Si(100)-(2×1), with one F on each dimer atom, C atom (in C5H5N; bonded to H and 2 C; one of 3 alike) of reacted pyridine (inserted into a surface Si-Si bond), coverage 0.85 per nm² / HSE06 ΔSCF on r2SCAN+rVV10 geometries (remark: not checked against measurements; other products may be lower) / core-level C 1s binding-energy shift (relative to C bonded to H and 2 C in gaseous pyridine, 1.39 and 1.39 Å from its heavy neighbours) -0.86 eV
the gas-phase ion-pair formation e⁻ + InO → In⁺ + O⁻ + e⁻ / B2GP-PLYP-D3(BJ)//ωB97X-D3(BJ) (remark: not checked against measurements) / thermodynamic threshold energy at 0 K 7.64 eV
MoOI2(a) → MoI2(a) + O(a) on the Mo(321) facet / rev-vdW-DF2 (remark: this method missed its lab check; a bond is so stretched that an adsorbate may be little more than its pieces; the barrier may be far too high, as the path may not begin at the reactant's lowest pose) / ETS − EIS, with the adsorbed reactant as initial state 0.58 eV
bixbyite In2O3 (space group Ia-3), Sr on In's site, on the 8a site with 6 O neighbours at a mean 2.18 Å, in the growth that favours it most, with chemical potentials relative to the elements of -5.3 eV for Sr and -2.98 eV for In / r2SCAN with HSE06 band edges (remark: not checked against measurements) / defect formation energy at the valence band maximum (q = +2) 1.87 eV / defect formation energy at the valence band maximum (q = -1) 3.62 eV / ΔHf (EF = E_VBM + Eg/2) 2.32 eV
HfRh (space group Pm-3m), r2SCAN structure / HSE06 + Boltzmann transport with a constant mean free path (remark: the same calculation in r2SCAN missed its lab check; the lattice has imaginary phonons at 295 K in one or more functionals) / single-band carrier concentration at 295 K from the absolute value of the mean RH 8.09 ×10²² cm⁻³ / Hall mobility at 295 K normalized to a 1 nm mean free path 1.22 cm²/(V s)
CH3C(CH2)NCCH3(ads) → CH3CNC(CH2)CH2(ads) + H(ads) on Al-terminated θ-phase CuAl2(001) / rev-vdW-DF2 (remark: this method missed its lab check) / ETS − EIS, with the adsorbed reactant as initial state 1.22 eV
AlMe2Cl adsorbed on bare NiO(100), coverage 0.73 per nm², intact / RPBE-D3//r2SCAN+rVV10 (remark: not checked against measurements; no Hubbard U; counts from the monomer, though the vapour can be largely dimers) / E_ads (negative for stable adsorption) -2.20 eV
NH2/NH-terminated amorphous Si3N4 (4.3 NH2/nm², 4.3 NH/nm²), reaction N-[C3H7Cl2Si]* + HfCl4 → N-HfCl3* + [C3H7Cl2Si]Cl at a full inhibitor layer of trichloro(propyl)silane (bound by Si(nPr)Cl3 + H* → SiC3H7Cl2* + HCl; 2.6 per nm²), less one molecule per cell,, surface cell area 1.16 nm² / optB88-vdW//r2SCAN+rVV10 (remark: not checked against measurements; an unconfirmed saddle; its edge-sharing tetrahedra may be unusually reactive; one patch of a glass that a learned potential made; the slab has a lower form) / transition-state energy relative to the separated reactants 0.98 eV / ETS − EIS, with the adsorbed state as initial state (IS) 1.63 eV
thermal ALD of CoSi on Co/Si-terminated CoSi(100) from CoCp(CO)2, then SiH4, then H2, doses: 10 Pa for 2 s then 100 Pa for 10 s then 100 Pa for 10 s, with 5 s purges / a mean-field microkinetic model on rev-vdW-DF2 (worse than guessing on published processes) (remark: this model missed its lab check; growth from the precursor alone may be false; the model has no sink for the precursor's carbon, so any that stays limits growth; no growth of CoSi, with solid SiC favoured; that may be false, as this functional puts deposition too far uphill) / net growth per cycle (GPC) of Co at 100 °C 0.00 atoms/nm² / net growth per cycle (GPC) of Si at 100 °C 0.00 atoms/nm² / net growth per cycle (GPC) of Co at 200 °C 0.00 atoms/nm² / net growth per cycle (GPC) of Si at 200 °C 0.00 atoms/nm²
amorphous In-Ga-Zn oxide (In:Ga:Zn = 1:3:2), O atom (bonded to 1 In and 2 Ga at 1.83 to 2.35 Å), defect-free, quenched sample 4 / r2SCAN with semicore states (remark: such values missed their lab check; a learned potential made the glass) / ¹⁷O C_Q 5.19 MHz
w-Al0.75Sc0.25N with 6.25% Ge and 2.08% compensating vacancies on the cation sublattice, unstressed, one Al32Sc12Ge3N48 SQS, +P to −P along the lowest unconstrained path located, 48 f.u. switched / r²SCAN (remark: not checked against measurements) / ferroelectric switching barrier 72.3 meV per formula unit
Ir(CO)3* fragmentation step giving Ir(CO)2* + CO* on an IrAl(110) slab with an Al/Ir mixed termination / RPBE//rev-vdW-DF2 / ETS − EIS, with the adsorbed reactant as initial state 0.10 eV
a shorted capacitor of polar (Pca21) Hf0.5Zr0.5O2 (111) between W-ended WN(0001) electrodes, 6 cation planes thick, ordered alloy, NiAs-type WN strained to fit the film, abrupt single-domain model, polarization counted from cubic fluorite / TASK on r2SCAN+rVV10 geometries (remark: the same calculation in r2SCAN+rVV10 missed its lab check; includes any change in the interface's bonding) / electron barrier change ΔΦn upon polarization switching (away from the electrode minus toward it) -0.67 eV
ruthenium (Ru) (space group P63/mmc, no. 194), vacancy-mediated jump of one Ag solute atom into an adjacent vacant Ru site, jump distance 2.64 Å, fractional displacement (0.33, 0.67, 0.5) / LAK + a wind-force scattering model (remark: the same calculation in r2SCAN missed its lab check; its sign is often wrong in transition metals) / wind effective valence times resistivity, K, with the current parallel to the atomic jump (negative sign for a wind force along the electron flow) 26 μΩ-cm
monoclinic HfO2 (space group P21/c), interstitial Ti / DD-RSH-CAM (remark: a lower state may be missing; this method missed its lab check on levels) / zero-phonon line (ZPL) for electron capture at q = +4 4.04 eV / Franck-Condon shift dFC for capture of an electron by a center of charge +4 1.40 eV / mean phonon energy of the q → q − 1 electron-capture transition with q = +4 73 meV / Huang–Rhys factor S (lower bound, electron capture, q = +4) 19.1 / classical energy barrier to non-radiative electron capture by the defect in charge state +4 1.24 eV / emission peak energy for radiative electron capture in charge state +4 2.64 eV
dehydrated amorphous SiO2 surface exposing strained silicon atoms and bearing 1.4 free OH groups per square nanometer, surface Si atom (bonded to H and 3 O; 1.4 Å below the adsorbate-free surface's top heavy atom) beside reacted Si2H6 (split into H5Si2 (on O) and H (on Si)), adsorbate coverage of 0.69 per nm² / r2SCAN on r2SCAN+rVV10 geometries (remark: one small patch, and a learned potential made the glass; the surface is metastable, as it has a lower form; other products may be lower) / atoms-in-molecules (AIM) charge on Si in the ground state 3.10 e / atoms-in-molecules (AIM) charge on Si with the core vacancy present and its charge counted 3.06 e
Heusler ScPt2Sn, crystal structure from r2SCAN / HSE06 + Boltzmann transport with a constant mean free path (remark: not checked against measurements; the lattice has imaginary phonons at 295 K in one or more functionals) / orbital magnetoresistance with the field perpendicular to the current (three-axis average, field × mean free path = 100 T nm) 1.7 % / orbital magnetoresistance with the field perpendicular to the current (three-axis average, field × mean free path = 1000 T nm) 45 % / three-axis-averaged longitudinal orbital magnetoresistance at Bλ = 100 T·nm 0.90 % / three-axis-averaged longitudinal orbital magnetoresistance at Bλ = 1000 T·nm 19 %
Al2Ca (space group Fd-3m), Ca on Al's site / RPBE + dilute-defect thermodynamics (remark: not checked against measurements) / effective defect formation energy E_f,eff from the local Arrhenius slope of concentration at 300 °C, stoichiometric compound 1.69 eV / apparent defect formation energy at 300 °C, 0.2 at.% excess Al 2.88 eV / apparent defect formation energy at 300 °C, 0.2 at.% excess Ca 0.00 eV
Mo3NiB3 (space group Cmcm), r2SCAN structure, axes a < b < c / r2SCAN + Boltzmann transport with a constant mean free path (remark: this method missed its lab check) / single-band carrier concentration at 295 K from the absolute value of the mean RH 2.64 ×10²² cm⁻³ / Hall mobility at 295 K normalized to a 1 nm mean free path 1.64 cm²/(V s)
neutral Ga–P bond hydrolysis in Ga(OH)2(H2O)–PH2 (GaP cluster model) in water, 2 extra explicit H2O, pure water, hydrolysis reaction / ωB97M-V/SMD//B3LYP-D4 (remark: this method missed its lab check; the metal has fewer neighbors than in many solids, so may react far more easily than its film; the metal may hold too few waters; ωB97M-V's barriers on metals are below measured ones) / ΔG‡ component at 25 °C from the electronic energy in vacuum 92.9 kJ/mol / implicit solvation contribution to the free energy barrier at 25 °C -10.5 kJ/mol / ZPE part of the Gibbs barrier (25 °C) -13.7 kJ/mol / thermal contribution to the activation enthalpy (excluding zero-point energy) at 25 °C -1.4 kJ/mol / entropic contribution (−TΔS‡) to the Gibbs free energy of activation at 25 °C 3.2 kJ/mol
short-circuited MoN(0001)/Pca2_1-HfO2(111)/MoN(0001) heterostructure with each electrode terminated by its Mo plane, 6 cation layers thick, NiAs-type MoN strained to match the film, abrupt interfaces, single domain, polarization referenced to cubic fluorite / PBEsol with a finer k-mesh on r2SCAN+rVV10 geometries (remark: the same calculation in HSE06 missed its lab check; the electrode is strained by up to 5.9%) / electron injection barrier at the electrode from which the polarization points away 1.46 eV / electron injection barrier at the electrode to which the polarization points 1.36 eV / hole barrier height for polarization directed away from the interface 2.90 eV / Φp (P pointing toward the interface) 3.00 eV
MoCp2(NH) adsorbed on Mo/N-terminated β-Mo2N(001) / rev-vdW-DF2 (remark: the program warned about an electronic state; some starts fell apart, so it may be short-lived) / nearest surface N distance from adsorbate Mo 2.29 Å / shortest Mo-Mo bond length at the adsorbate/surface interface 2.69 Å / nearest surface Mo distance from adsorbate C 2.23 Å / nearest surface Mo distance from adsorbate H 2.09 Å / nearest surface Mo distance from adsorbate N 2.00 Å / maximum Mo–C bond distance in the adsorbate 2.44 Å
2H-molybdenum diselenide, P in an interstitial position, Δμi = 0 for all elements, relative to the elemental phases / rev-vdW-DF2 with HSE06 band edges (remark: a lower state may be missing; not checked against measurements) / ΔHf (EF = E_VBM + Eg/2) 2.35 eV / stable charge state q at midgap EF -1 e
InGaZnO4 in a low-density amorphous state at 5.24 g/cm³, O atom (bonded to 2 In and 2 Zn at 1.93 to 2.28 Å), quenched, defect-free, sample ID 3 / r2SCAN with semicore states (remark: such values missed their lab check; a learned potential made the glass) / ¹⁷O C_Q -2.27 MHz